## La2Pd4CuAl3 (P-4m2)
DFT (r2SCAN) results
g(EF): 0.59 per eV per atom

## HfNiBC (P4/nmm, no. 129)
DFT (r2SCAN) results
g(EF): 0.49 per eV per atom

## Ca2Co12P7 (P-6, no. 174)
DFT (r2SCAN) results
g(EF): 0.23 per eV per atom

## Ti2ZnSb3 (P-4m2, no. 115)
DFT (r2SCAN) results
g(EF): 0.55 per eV per atom

## monoclinic LaCu6
DFT (r2SCAN) results
g(EF): 0.42 per eV per atom

## ZrBeHg (Cmcm)
DFT (r2SCAN) results
g(EF): 0.37 per eV per atom

## VNi2Pt2 (C2/m)
DFT (r2SCAN) results
g(EF): 1.03 per eV per atom

## SbSe (P-3m1, no. 164)
r2SCAN+rVV10 results
g(EF): 0.032 per eV per atom

## ScMgPtCu (F-43m, no. 216)
DFT (r2SCAN) results
g(EF): 0.53 per eV per atom

## Co2Ga9 (P2_1/c, no. 14)
DFT (r2SCAN) results
g(EF): 0.23 per eV per atom

## Al4Si (I4/m)
DFT (r2SCAN) results
g(EF): 0.40 per eV per atom

## Sr2AgAl7 (P4mm, no. 99)
DFT (r2SCAN) results
g(EF): 0.23 per eV per atom

## LaZrNi2 (P4/mmm, no. 123)
DFT (r2SCAN) results
g(EF): 0.88 per eV per atom

## Rb4NaZn3F12 (Im-3m, no. 229)
DFT (r2SCAN) results
g(EF): 0.32 per eV per atom

## PuSi2 (plutonium disilicide) (P6/mmm, no. 191)
DFT (r2SCAN) results
g(EF): 0.42 per eV per atom

## Sc12AgAl3 (P4/mmm, no. 123)
DFT (r2SCAN) results
g(EF): 0.91 per eV per atom